Calculated properties

Q: What does r²SCAN give for KNa2BP2 (space group I4/mmm)?
A: The total magnetic moment per atom is 0.0 μB per atom.

Task: estimate the r²SCAN result for Os2O5Cl2 (space group #139).
Answer: highest magnetic moment on any atom 0.13 μ_B, magnetic polarization J 0.03 T, abs(P(EF)) 59 % and min(E_non-FM) − EFM 11 meV per magnetic atom

Q: What does anisotropic Eliashberg theory in PBEsol give for Na2PdH3 (space group #71)?
A: The Tc (aniso. Eliashberg) is 1.6 K.

Task: estimate the r²SCAN result for Li4BN2(N3) (space group #123).
Answer: total magnetic moment per atom 0.0 μB per atom

Task: estimate the r²SCAN+rVV10 result for Ta3Co (space group #223).
Answer: ρ_calc 15.62 g/cm3, energy above the convex hull of competing phases 97 meV atom⁻¹, cohesive energy of the solid 7.54 eV/atom and total DOS at the Fermi energy 0.49 per eV per atom

Q: What does r²SCAN give for ordered BSe0.5S0.5 (space group #166)?
A: The electron effective mass m* is 0.46 m_e.

Q: What does r²SCAN give for K2UZrO6 (space group Fm-3m)?
A: The high-frequency relative permittivity is 4.60, the min. optical phonon freq. is 79 cm-1, the top of the phonon spectrum at Γ with the LO–TO correction applied is 838 cm-1, the greatest of the three principal refractive indices is 2.14 and the largest principal component of the Born dynamical charge on zirconium is 7.26 e.

Task: estimate the r²SCAN+rVV10 result for ordered ZnGe0.5Si0.5As2 (space group #17).
Answer: heat of formation -0.2 eV/atom